Simulation summary

Task: estimate the rVV10 result for an ultrathin sheet of gallium(III) selenide (C2/m) (1 ML).
Answer: energy of cleavage 0.31 J m-2

Q: What does r2SCAN+D3(BJ) give for an ultrathin sheet of Ta7Se12 (C2/m) (2 layers thick)?
A: The energy of cleavage is 0.51 J m-2.

Q: What does rev-vdW-DF2 give for an ultrathin sheet of germanium monosulfide (P6_3mc) (2 layers thick)?
A: The energy of cleavage is 0.42 J m-2.

Task: estimate the r2SCAN+D4 result for an ultrathin sheet of gallium monochloride (C2/m) (4 layers thick).
Answer: energy of cleavage 0.20 J m-2

Task: estimate the rVV10 result for an ultrathin sheet of neptunium triiodide (Cmcm) (3 layers thick).
Answer: energy of cleavage 0.32 J m-2

Task: estimate the PET-MAD-S 1.6+D3(BJ) (machine-learned potential) result for a sheet of ReSTe (P-1) (1 layer).
Answer: energy of cleavage 0.34 J m-2

Q: What does rVV10 give for an ultrathin sheet of AuCoF6 (P-1) (2 layers thick)?
A: The energy of cleavage is 0.39 J m-2.

Task: estimate the PET-OMAD-S+D3(BJ) (machine-learned potential) result for an ultrathin sheet of BiSbSTe2 (Cm) (1 ML).
Answer: energy of cleavage 0.73 J m-2

Task: estimate the PET-MAD-S 1.6+D3(BJ) (machine-learned potential) result for an ultrathin sheet of SbSeCl (P6_3mc) (2 layers thick).
Answer: energy of cleavage 0.33 J m-2

Q: What does rev-vdW-DF2 give for an ultrathin sheet of HfSn2Se6 (P-31m) (2 layers thick) (remark: doubtful: two programs disagree under rev-vdW-DF2)?
A: The energy of cleavage is 0.31 J m-2.

Task: estimate the rVV10 result for an ultrathin sheet of indium monosulfide (R-3m) (1 ML).
Answer: energy of cleavage 0.32 J m-2

Q: What does HSE06+D3 give for an ultrathin sheet of magnesium metagermanate (P2_1/m) (1 ML)?
A: The energy of cleavage is 0.37 J m-2.

Q: What does rVV10 give for an ultrathin sheet of YSiTe3 (P-31m) (3 layers thick)?
A: The energy of cleavage is 0.35 J m-2.

Task: estimate the r2SCAN+D3(BJ) result for an ultrathin sheet of In2Po5 (C2/m) (2 layers thick).
Answer: energy of cleavage 0.36 J m-2

Task: estimate the HSE06+D3 result for a sheet of ZrSe2Br2 (P-1) (2 layers).
Answer: energy of cleavage 0.18 J m-2

Task: estimate the rVV10 result for an ultrathin sheet of Cu2SnCl6 (R3) (1 ML).
Answer: energy of cleavage 0.29 J m-2

Task: estimate the r2SCAN+rVV10 result for an ultrathin sheet of orthorhombic palladium disulfide (1 ML).
Answer: energy of cleavage 0.43 J m-2

Task: estimate the rVV10 result for an ultrathin sheet of silicon carbide (R3m) (3 layers thick).
Answer: energy of cleavage 0.51 J m-2

Task: estimate the r2SCAN+D3(BJ) result for an ultrathin sheet of Sr2ZnO2I2 (I4/mmm) (2 layers thick).
Answer: energy of cleavage 0.28 J m-2

Task: estimate the PBEsol+D3(BJ) result for an ultrathin sheet of InGeS3 (P-31m) (2 layers thick).
Answer: energy of cleavage 0.49 J m-2

Q: What does r2SCAN+D3(BJ) give for a sheet of SiBiTe3 (R-3) (1 layer)?
A: The energy of cleavage is 0.27 J m-2.

Q: What does PET-OMat-S+D3(BJ) (machine-learned potential) give for a sheet of InGaSSe2 (R3m) (2 layers)?
A: The energy of cleavage is 0.42 J m-2.

Q: What does rVV10 give for an ultrathin sheet of ZrSnPtS6 (Cm) (2 layers thick)?
A: The energy of cleavage is 0.41 J m-2.

Q: What does HSE06+D3 give for a sheet of As2SSe2 (R-3m) (3 layers)?
A: The energy of cleavage is 0.26 J m-2.